DFT results

With r²SCAN on r²SCAN+rVV10 geometries, we obtain for a C atom (bonded to 3 H and N; one of 4 alike) of intact adsorbed Hf(NEtMe)4 on bare Ru(0001) (coverage 0.63 per nm²) a ground-state Bader charge of C of 0.32 e, a Bader atomic charge q(C) in the core-hole final state, hole charge counted of -0.80 e, a ΔN_Bader of the adsorbate (core-hole state minus ground state, overestimates charge transfer) of 0.56 and a spread of the C 1s initial-state shifts across like atoms (highest minus lowest) of 0.38 eV. Calculations on layered hexagonal (held flat) GaN with Sc on 33.3% of the cation sites (clamped to the wurtzite phase's (0001) plane at -3% biaxial strain, one quasi-random Ga32Sc16N48 cell) with DFT-LDA (remark: not checked against measurements) yield a total energy relative to the wurtzite-structure film of 498.1 meV per formula unit. With r²SCAN+rVV10 on rev-vdW-DF2 geometries, we obtain for an ordered monolayer of the thiol C6H6S (R-SH → RS* + H*, R = phenyl, H* on a surface anion) on bare (101) surface of anatase TiO2 (2.58 molecules per nm², 1 per cell) (remark: not checked against measurements; protons moved, so the layer isn't quite the equation's product) a reaction energy per molecule relative to the uncoated surface and gas-phase molecules (negative = favorable) of -1.36 eV. With PBEsol ΔSCF on r²SCAN+rVV10 geometries, we obtain for a surface Ru atom (bonded to 6 Al and 4 Ru, and to 2 C and Co of the adsorbate; 0.2 Å above the adsorbate-free surface's top heavy atom) beside intact adsorbed dicobalt hexacarbonyl tert-butylacetylene on bare RuAl(110) (coverage 1.00 per nm²) (remark: its lab check passed, but had no case like this; at best metastable, as a reacted form is lower) a ΔEB(Ru 3d5/2) relative to the substrate line of 0.63 eV. With transition-state theory on rev-vdW-DF2//r²SCAN+rVV10 (no better than guessing on published processes), we obtain for the initial uptake of bis(tert-butylimido)bis(dimethylamido)molybdenum with no inhibitor on amorphous Si3N4 with 4.3 NH2/nm² and 4.3 NH/nm² vs amorphous SiO2 with 4.1 OH/nm² (precursor at 10 Pa) (remark: this method missed its lab check on sticking probabilities; first steps on ideal surfaces, not a film's selectivity; one patch of a glass that a learned potential made; the slab has a lower form; this approach missed its lab check on selectivity; uptake on SiO2 may be too high) a decadic logarithm of the uptake rate ratio r(Si3N4)/r(SiO2) at 150 °C of -6.9, a decadic logarithm of the uptake rate ratio r(Si3N4)/r(SiO2) at 250 °C of -7.3 and a decadic logarithm of the uptake rate ratio r(Si3N4)/r(SiO2) at 350 °C of -7.6. Calculations on hydrogen interstitial (H_i) in amorphous In2O3 (180-atom sample no. 1, Fermi level at the conduction band minimum, against ½H2) with r2SCAN meta-GGA (remark: a learned potential made the glass; not checked against measurements; the trap may ionise in a larger cell; includes a lasting rearrangement of the glass) yield a minimum formation energy across sites in the -1 charge state (O–H configuration with two electrons trapped nearby) of 0.54 eV. With optB88-vdW//rev-vdW-DF2, we obtain for MoOBr4 adsorbed on Si-terminated hexagonal MoSi2(10-11) (remark: the same calculation in rev-vdW-DF2 missed its lab check on binding energies; the surface itself rearranges) a harmonic Gibbs free energy of adsorption at 10 Pa and 200 °C of -1.99 eV, a harmonic Gibbs free energy of adsorption at 10 Pa and 300 °C of -1.69 eV and a harmonic Gibbs free energy of adsorption at 10 Pa and 400 °C of -1.40 eV. Calculations on the reaction Cu(acac)2* → Cu(acac)* + acac* on Al-terminated θ-CuAl2(001) precovered with 15.9 Al per nm² (1.83 nm² cell, acac: acetylacetonate) with r²SCAN+rVV10//rev-vdW-DF2 (remark: the same calculation in rev-vdW-DF2 missed its lab check on clean surfaces' barriers; the saddle is mainly another motion than the bond's breaking) yield an apparent activation energy relative to the gas-phase reactant of -4.34 eV. Calculations on an O atom (in C4H8O; bonded to C, and to Si of the surface) of reacted butanal (inserted into a surface Si-N bond) on Si3N4 (amorphous, 4.3 NH2 + 4.3 NH per nm²) (coverage 0.86 per nm²) with PBEsol ΔSCF on r²SCAN+rVV10 geometries (remark: not checked against measurements; one small patch, and a learned potential made the glass; the surface is metastable, as it has a lower form; other products may be lower) yield a core-level O 1s binding-energy shift (relative to O bonded to C in gaseous butanal) of -2.89 eV. With DFT-LDA, we obtain for La:HfO2 (polar Pca2_1, 12.5% cation substitution, dopants clustered on adjacent sites, compensating vacancies on 3.12% of O sites) (stress-free, Hf28La4O62 cell) (remark: not checked against measurements; the polar phase is strongly distorted; uncertain, as one strain is very soft) a Hill bulk modulus, BH of 198 GPa and a shear modulus (Voigt–Reuss–Hill average) of 73 GPa. Calculations on scission of chemisorbed SiClF3 into adsorbed SiF3 and adsorbed Cl on CsCl-type RuSi(110) with Ru/Si termination with harmonic transition-state theory on RPBE//rev-vdW-DF2 (remark: the reactant is unbound in this method, so this means little) yield a log10 of the forward rate constant in s⁻¹ at 200 °C of 1.4, a log10 of the forward rate constant in s⁻¹ at 300 °C of 3.2 and a log10 of the forward rate constant in s⁻¹ at 400 °C of 4.5. Calculations on a C atom (bonded to 3 H and Al; one of 2 alike) of intact adsorbed AlMe2(OiPr) on adsorbate-free Si(100) with buckled Si-Si dimers in a p(2×2) arrangement (coverage 0.85 per nm²) with r²SCAN on r²SCAN+rVV10 geometries (remark: at best metastable, as a reacted form is lower) yield a ground-state Bader charge of C of -0.71 e, a Bader atomic charge q(C) in the core-hole final state, hole charge counted of -1.36 e and a ΔN_Bader of the adsorbate (core-hole state minus ground state, overestimates charge transfer) of 0.18. With transition-state theory on HSE06-D3(BJ)//r²SCAN+rVV10 (no better than guessing on published processes), we obtain for the initial uptake of bis(cyclopentadienyl)dihydridomolybdenum with no inhibitor on amorphous MoO3 slab model of molybdenum native oxide with 4.1 OH/nm² compared to an amorphous SiO2 slab with 4.1 OH/nm² (precursor at 10 Pa) (remark: r2SCAN+rVV10 missed its lab check on sticking probabilities; first steps on ideal surfaces, not a film's selectivity; one patch of a glass that a learned potential made; the limits are for a further step that takes 1 s or no time; the slab has a lower form; this approach missed its lab check on selectivity; uptake on SiO2 may be too high; uptake on oxidised Mo is rough) a lower limit of log10 of the uptake rate on oxidised Mo over that on SiO2 at 150 °C of 0.0, a lower limit of log10 of the uptake rate on oxidised Mo over that on SiO2 at 250 °C of 5.2, a lower limit of log10 of the uptake rate on oxidised Mo over that on SiO2 at 350 °C of -4.2, an upper limit of the base-10 logarithm of the uptake rate on oxidised molybdenum relative to SiO2 at 150 °C of 8.0, an upper limit of the base-10 logarithm of the uptake rate on oxidised molybdenum relative to SiO2 at 250 °C of 7.3 and an upper limit of the base-10 logarithm of the uptake rate on oxidised molybdenum relative to SiO2 at 350 °C of 6.8. With HSE06 on r²SCAN geometries, we obtain for an O atom (bonded to 2 In and 1 Ga; 2.85 Å from the defect) at interstitial H (charge +1; as a hydroxyl; nearest metals In at 2.5 Å, Zn at 2.6 Å, In at 2.8 Å, In at 2.8 Å and Zn at 2.8 Å) in amorphous phase of In-Ga-Zn-O with 3:1:1 cation stoichiometry (remark: such values missed their lab check; a learned potential made the glass; includes a lasting rearrangement of the glass) a ¹⁷O quadrupolar coupling constant C_Q of 2.77 MHz. With ωB97M-V//ωB97X-D3(BJ), we obtain for CHF2⁻ formation by electron attachment to gas-phase CHF2I with loss of a neutral iodine atom (remark: not checked against measurements) a thermochemical threshold at 0 K of 1.43 eV. With r²SCAN+rVV10, we obtain for a vacant O site near the boundary between HfO2/SiO2 and a Si0.75Ge0.25(001) layer constrained to the in-plane Si lattice constant (0.3 Å into the Si0.75Ge0.25 from interface 1, the upper (001) face of Si0.75Ge0.25 against SiO2, total charge 0, reaction: Si-Si + NH3 → Si-NH2 + H-Si) (remark: one path at one site in one model; not checked against measurements) a forward activation energy of 3.76 eV, an activation energy of the reverse reaction of 1.34 eV and an energy difference between final and initial states, E_f − Ei of 2.42 eV. With HISS + transition-state theory with r²SCAN prefactors, we obtain for hydrogen interstitial (H_i) in amorphous InGaZnO4 (168-atom sample no. 5) (remark: a learned potential made the glass; the activation energy is too high, to judge by measurements; the highest saddle's energy is only estimated) an activation energy for defect diffusion (charge +1, 100–400 °C) of 1.20 eV and a log10 of the Arrhenius prefactor of the diffusivity in cm²/s for charge +1 between 100 and 400 °C of -2.0. With ωB97M-V/SMD//B3LYP-D4, we obtain for the second intermediate in the aqueous cleavage of the B-N bond of B(NH2)(OH)-NHB(NH2)2 (a cluster model of boron nitride) by F⁻ (3 further explicit waters, etchant at 1 mol/L, associative path; at this point: adduct) a Wiberg bond index of the B–N bond to the leaving group of 0.60, a net atomic charge of the boron centre from intrinsic atomic orbitals of 0.88 e, an IAO partial charge of the leaving nitrogen atom of -0.75 e and a new-bond B–F Wiberg index of 0.68. With ωB97M-V/SMD//B3LYP-D4, we obtain for the reaction in which H3PO4 cleaves the B–O bond of the borosilicate glass model fragment B(OH)2-OSi(OH)3 in an aqueous medium (2 further explicit waters, etchant at 1 mol/L, associative path) (remark: this method missed its lab check) a ΔG of the reactant complex vs. separated reactants (25 °C) of 14.0 kJ mol⁻¹, a relative Gibbs energy of TS1 (B-O formation, 25 °C, separated reactants taken as zero) of 33.1 kJ mol⁻¹, a Gibbs free energy at 25 °C of adduct intermediate Int1 referenced to the infinitely separated reactants of 29.4 kJ mol⁻¹, a ΔG(IM2) relative to isolated reactants (adduct, T = 25 °C) of 44.9 kJ mol⁻¹, a ΔG‡ for B-O bond cleavage via TS3 measured from the separated reactants at 25 °C of 54.2 kJ mol⁻¹ and a Gibbs energy ΔG of the post-reactive complex relative to the reactants at infinite separation (25 °C) of 29.2 kJ mol⁻¹. Calculations on a pseudomorphic Ta film on Rh(111) with r²SCAN+rVV10 yield a lower principal epitaxial strain with respect to its own bcc (110) (positive = tensile) of -18.7 %, an ε_max, principal misfit strain referenced to the film's own bcc (110) (tensile positive) of -0.4 % and a biaxial misfit strain relative to fcc (111) at equal atomic volume (tensile positive) of -8.7 %. Calculations on a Hf atom (bonded to 4 O) of gaseous tetrakis(tert-butoxo)hafnium (Hf(OtBu)4) (isolated molecule) with r²SCAN ΔSCF on r²SCAN+rVV10 geometries (remark: its lab check passed, but lacked some of these elements; less sure for a transition metal in a compound) yield a Hf 4f7/2 binding energy shift relative to Hf bonded to 4 Cl in gas-phase HfCl4 of -3.19 eV, an initial-state Hf 4f7/2 chemical shift referenced to Hf bonded to 4 Cl atoms in the free HfCl4 molecule of -3.15 eV and a final-state component ΔE_final of the Hf 4f7/2 shift from Hf bonded to 4 Cl in HfCl4 gas of -0.04 eV. With RPBE//r²SCAN+rVV10, we obtain for the etch reaction 1/2 Al2O3(s) + 3 HCOOH(g) → Al(HCOO)3(g) + 1.5 H2O(g) of bulk Al2O3 in R-3c (remark: only r2SCAN+rVV10 has a lab check's verdict) an overall ΔE per removed atom of 0.23 eV. With RPBE on r²SCAN+rVV10 geometries, we obtain for a shorted capacitor of wurtzite Al0.67Sc0.33N (0001) between Pt(111) electrodes (12 cation planes thick, ordered alloy with zigzag chains of the rarer cation, fcc Pt strained to fit the film, abrupt single-domain model) (remark: not checked against measurements) an electric field in the film perpendicular to the interfaces (positive in the polarisation direction) of 1.1 MV/cm. With rev-vdW-DF2//r²SCAN+rVV10, we obtain for the reaction C3H9Si* + H2 → C3H10Si + H* at a full inhibitor layer of (dimethylamino)trimethylsilane (bound by SiMe3(NMe2) + H* → SiC3H9* + C2H7N; 0.7 per nm²) on methylated amorphous SiO2 with 2.8 Si-CH3/nm² and 1.4 OH/nm² (model of SiOCH) (1.45 nm² cell) (remark: r2SCAN+rVV10 missed its lab check on layers' densities and losses; one patch of a glass that a learned potential made; the slab may have a lower form) an activation barrier from the adsorbed state of 2.52 eV, a transition-state energy relative to the separated reactants of 2.48 eV, a reaction energy from the separated reactants to the adsorbed products of 0.87 eV, a reaction energy to the fully separated products, referenced to the separated reactants of 1.31 eV and an energy required to desorb the gaseous product of 0.44 eV. With PBE0-D3(BJ)//ωB97X-D3(BJ), we obtain for the gas-phase ion-pair formation e⁻ + SiCl2(NH2)2 → SiCl2(NH2)⁺ + NH2⁻ + e⁻ (remark: not checked against measurements) a thermochemical threshold at 0 K of 11.10 eV. With GGA-PBEsol, we obtain for Al0.75Sc0.25N in the wurtzite structure with 2.08% of its cations and 2.08% of its nitrogen atoms removed to form compensating vacancies (stress-free, one quasi-random Al35Sc12N47 cell, single domain) a 33 component of the piezoelectric stress tensor e of 2.62 C/m2, a 31 component of the piezoelectric stress tensor e of -0.65 C/m2, a 15 component of the piezoelectric stress tensor e of -0.23 C/m2 and a clamped-film piezoelectric coefficient e31,f of -2.29 C/m2. With B2GP-PLYP-D3(BJ)//ωB97X-D3(BJ), we obtain for the gas-phase dissociative electron attachment e⁻ + GeCl3(OPh) → GeCl2(OPh)⁻ + Cl (remark: not checked against measurements) a thermochemical threshold at 0 K of 0.09 eV. With rev-vdW-DF2, we obtain for the reaction Co(Cp)* + H* → Co* + CpH* on Si-terminated CoSi2(111) (remark: this method missed its lab check; the saddle is only one stage's, and another may be higher; DFT didn't follow the whole path) an activation barrier with respect to the separately adsorbed reactants of 1.89 eV. With scalar-relativistic r²SCAN, we obtain for an isolated neutral N–Ge atom pair (lowest electronic state found, relative to the separate atoms) (remark: not checked against measurements) an interatomic potential at 0.4 Å of 888.1 eV, an interatomic potential at 0.45 Å of 626.4 eV, an interatomic potential at 0.5 Å of 451.8 eV, an interatomic potential at 0.6 Å of 250.5 eV, an interatomic potential at 0.7 Å of 148.1 eV and an interatomic potential at 0.8 Å of 90.16 eV. With B2GP-PLYP-D3(BJ)//ωB97X-D3(BJ), we obtain for the gas-phase dissociative electron attachment e⁻ + SnMeI2 → SnMeI⁻ + I (remark: not checked against measurements) a thermochemical threshold at 0 K of 0.11 eV. Calculations on a C atom (bonded to 3 H and C; 2.7 Å above the adsorbate-free surface's top heavy atom) of intact adsorbed AlEt3 on clean C54 TiSi2(001) surface (coverage 0.64 per nm²) with PBEsol ΔSCF on r²SCAN+rVV10 geometries (remark: its lab check passed, but had no case like this; the thin slab distorts; the surface is metastable, as it has a lower form) yield a C 1s binding energy (referenced to the Fermi level, calibrated to one measured line) of 284.94 eV. With binary-encounter-Bethe (BEB) theory on Hartree-Fock orbitals with an ωB97M-V threshold, we obtain for gaseous LaCl2(SH) (name: dichloro(sulfanyl)lanthanum) (remark: not checked against measurements; Hartree-Fock's electronic state may differ from DFT's) a 70 eV total electron ionisation (EI) cross-section of 15.2 Å², a 100 eV total electron ionisation (EI) cross-section of 14.4 Å², a 200 eV total electron ionisation (EI) cross-section of 11.0 Å², a 500 eV total electron ionisation (EI) cross-section of 6.22 Å² and a 1000 eV total electron ionisation (EI) cross-section of 3.71 Å².